Computed values

With PBE0, we obtain for InAl5P3As3 [Pm] (remark: doubtful: it includes the strain energy of another functional's geometry) an energy of mixing from In2PAs and Al2PAs in the Pm structure of 11.69 meV/atom.